r2SCAN predicts that monoclinic Al2Au2Se3Te in C2, No. 5 (under an applied pressure of 6 GPa) has a maximum first-shell bond length around selenium of 2.501 Å and a relative volume variation of -12.74 %.

r2SCAN predicts that monoclinic BaNbO6Ta in Cm, No. 8 (uniaxially strained by -0.75% along [001]) (remark: without LO-TO splitting) has an ω_max(Γ) of 852 cm^-1.

HSE06+D3(BJ) gives trigonal S2Se4V3 in P-3m1, No. 164 (remark: doubtful: it includes the strain energy of another functional's geometry) an enthalpy of formation of -0.9 eV per atom.

r2SCAN gives monoclinic Al2SSe2 in C2/m, No. 12 (remark: doubtful) a harmonic mean of the directional hole effective masses of 0.650 m_e.

PBEsol predicts that orthorhombic Cu2GeSSe2 in Cmc21, No. 36 (remark: without LO-TO splitting) has an ω_max(Γ) of 320 cm^-1.

PBEsol predicts that tetragonal HfZr2 in I4/mmm, No. 139 has a density of states N(E) averaged over approximately EF ± 0.2 eV of 1.437 states/eV per atom, an average electron speed at the Fermi level of 3.980 10⁵ m/s, a ħω_p (directional average) of 6.216 eV, a Drude plasma frequency for light polarized in the basal plane of 6.448 eV, a c-axis unscreened plasma energy of 5.725 eV and a bulk resistivity × MFP, directional mean of 6.387 10⁻¹⁶ Ω m².

r2SCAN+SOC gives tetragonal AgAlSe8Tl4 in P-42m, No. 111 an atomic volume of 29 Å³/atom.

AM05 predicts that triclinic AcAg2BSSe3 in P1, No. 1 (remark: doubtful: it includes the strain energy of another functional's geometry) has an enthalpy of formation of -0.7 eV per atom.

r2SCAN predicts that HgCd3O4 in Pmmm (+3% uniaxial strain along [010]) (remark: without LO-TO splitting) has an ω_max(Γ) of 420 cm^-1.

HSE06 gives tetragonal AuHfPdPt in I-4m2, No. 119 a lowest zone-center optical phonon frequency (negative if imaginary) of 106.2 cm^-1.

r2SCAN predicts that chalcopyrite cadmium silicon diarsenide in I-42d, No. 122 (+1% equibiaxial strain in (100)) has a lowest zone-center optical phonon frequency (negative if imaginary) of 51.74 cm^-1.

HSE06+BSE predicts that CsLiZnSe2 in I-4m2 has an index of refraction at 589 nm (excitons included) of 2.551.

HSE06 predicts that monoclinic AlAsBGaInSb3 in Pm, No. 6 has an atomic volume of 26 Å³/atom.

PET-OMat-S (machine-learned potential) gives Cs2AsBr5 in I4mm an atomic volume of 43 Å³/atom.

HSE06 predicts that tetragonal Mo4Nb3V in P4/mmm, No. 123 has a density of states N(E) averaged over approximately EF ± 0.2 eV of 0.552 states/eV per atom.

r2SCAN gives orthorhombic AsNi4PSi2Y2 in Amm2, No. 38 an atomic volume of 15 Å³/atom.